Calculated properties

SnNb₂O₆ [C2/c], vanadium substituting for niobium, on 1 of 8 sublattice sites / r2SCAN / substitution energy: 1.7 eV